Formula	Symmetry	Method	Softest optical mode frequency at q = 0 (negative if unstable) [1/cm]
tetragonal V3Re	#123	hybrid DFT (HSE06)	141.7